1. Al4B2As5Sb in P3m1: DFT-r2SCAN elastic constant C44 40.81 GPa, Poisson's ratio (Hill average) 0.259, Vickers hardness (empirical estimate) 6.884 GPa, longitudinal speed of sound in a polycrystal 5.804 km/s, transverse speed of sound in a polycrystal 3.312 km/s, elastic Debye temperature 398.2 K
2. GaNb in Pnma: DFT-PBEsol energy of formation -0.36 eV/atom
3. PbTeO3 in P21/c: DD-r2SCANH calculated band gap 4.57 eV
4. Al4Ti2Y in I4/mmm: DFT-PBEsol density of states within about 0.2 eV of the Fermi level 1.035 states/eV per atom
5. TaMoNiAl9 in R3, at 20 GPa: DFT-r2SCAN volume 13.3 Å³/atom
6. In4CdZn3La4Mg4 in P-43m: r2SCAN+SOC volume 25.0 Å³/atom
7. ZnCoSr2O2S2 in P3m1: TPSS net moment 0.38 μB/atom
8. Al5Rh2Ti in Cm, -0.8% uniaxial strain along [001]: DFT-PBEsol density of states within about 0.2 eV of the Fermi level 0.519 states/eV per atom, energy relative to the unstrained cell 0.452 meV/atom, uniaxial stress, positive in tension -1.276 GPa
9. CuS2C2O6F6 in P-1, -1.5% uniaxial strain along [010], other dimensions held: rev-vdW-DF2 largest spin moment on one atom 0.659 μB, energy relative to the unstrained cell 0.825 meV/atom, uniaxial stress, positive in tension -0.573 GPa
10. orthorhombic ZnSiN2, +1.8% shear strain between [100] and [010]: DFT-r2SCAN onset of strong absorption (10 per μm) 5.346 eV, reflectance at 589 nm 14.20 %, refractive index at 589 nm 2.209, extinction coefficient at 589 nm 0.000, refractive index at 193 nm 2.882, extinction coefficient at 193 nm 0.857; vs experiment: ZnSiN2 (Pna21): refractive index 2.18 (film, at 676.4 nm, in the basal plane, TM guided mode, assumed to be n_y)
11. AuLuO2 in R-3m: vdW-DF-C09 elastic constant C13 106.3 GPa, elastic constant C33 313.2 GPa, elastic constant C44 4.76 GPa, Poisson's ratio (Hill average) 0.410
12. C18H16S2 in P21/c: r2SCAN+D3(BJ) mean electron mass 2.65 m_e